Computed values

Compound; Symmetry; System; Theory; Remark; Result
tetragonal HfCoAl5; #123; -; GGA-PBEsol; -; "min. optical phonon freq. at Γ (imag. as negative) 147.8 cm⁻¹; basal-plane resistivity due to electron-phonon scattering at 300 K 8.750 μΩ-cm; 300 K lattice-scattering resistivity along c 18.45 μΩ-cm; electron-phonon coupling constant λ 0.237; mean free path of electrons at 300 K 14.21 nm"
orthorhombic Na2GeClBr3; #71; -; AM05; -; calculated minimum direct band gap 1.041 eV
Hg3Zn2STe4; Cm; -; r²SCAN; -; formation energy from the elements -0.35 eV per atom
tetragonal Ba4PbO5; #79; biaxially strained by +1% in the (001) plane; HISS+SOC; -; calculated bandgap 3.82 eV
Ta4NbMo; Amm2; -; MACE-MPA-0 (machine-learned potential); -; "Hill-averaged shear modulus G_H 41.97 GPa; E_Hill 118.0 GPa; ω_max(Γ) of the simulation cell 194.6 cm⁻¹; enthalpy of mixing ΔH_mix from the Cmmm end members Nb5Mo and Ta5Mo -12.32 meV/atom; polycrystalline Poisson's ratio ν (Hill average) 0.406; polycrystalline P-wave velocity 4.320 km/s"
triclinic ordered LiIn0.5Al0.5Se1.5S0.5; #1; -; r²SCAN; -; "crystal density 3.701 g/cm3; average nearest-neighbor distance 2.389 Å; unit-cell parameter a 5.830 Å; b lattice parameter 5.887 Å; c-axis lattice parameter 6.897 Å; average distance from Se to its 4 nearest neighbors 2.525 Å"
orthorhombic MgScInAl; #47; -; r²SCAN; -; formation energy from the elements -0.40 eV per atom
monoclinic Ba4AsSe2F; #10; -; DSH; -; calculated bandgap 1.84 eV
tetragonal Ag2AlBS4; #82; under biaxial strain of +1.5% in the (001) plane, other dimensions fixed; GGA-PBEsol; -; total (electronic + ionic) dielectric constant 9.5
orthorhombic NiPtCuAl; #47; -; HSE; -; formation energy from the elements -0.63 eV per atom
rhombohedral SrGaB2O6; #148; biaxially strained by +1% in the (0001) plane; PET-OMat-S (machine-learned potential); without LO-TO splitting; ω_max(Γ) 1161 cm⁻¹
orthorhombic germanium disulfide; #33; -; r²SCAN; -; calculated minimum direct band gap 2.850 eV